Simulation summary

Q: What does GGA-PBEsol give for calcium bismuth titanium oxide (CaBi2TiO6) (R3, rhombohedral)?
A: The V/N is 13.8 A^3/atom.

Task: estimate the GGA-PBEsol result for TaNb7 (Immm).
Answer: lowest optical-branch frequency at the BZ center (negative for an imaginary mode) 69.39 cm⁻¹

Task: estimate the GGA-PBEsol result for Ti10TaNb (C2/m).
Answer: DOS within ~0.4 eV of EF 1.543 states/eV per atom

Q: What does GGA-PBEsol give for BaSrMgGa2Bi4 (Cm, monoclinic)?
A: The V/N is 29.8 A^3/atom.